Computed values

Task: estimate the r2SCAN result for BeNiCr2O5 in Pbam.
Answer: net magnetization 0.11 μ_B/atom

Q: What does r²SCAN+U give for NiCr2GeO6 in R3?
A: The average volume per atom is 9.7 Å³ per atom.

Task: estimate the r2SCAN result for LiCa2CuSeS2 in R3m.
Answer: density 3.50 g/cm3, decomposition energy (negative if stable) 25 meV/atom and energy of cohesion 4.30 eV/atom

Q: What does G0W0@HSE06 with spin-orbit coupling give for SrGa2BiAs in C2/m (start: HSE06)?
A: The energy margin of the class assignment at the G0W0 level is 0.45 eV, the signed inversion gap at the G0W0 level (negative when bands are inverted) is -0.45 eV and the persistent inversion energy in the single-shot GW approximation is -0.45 eV.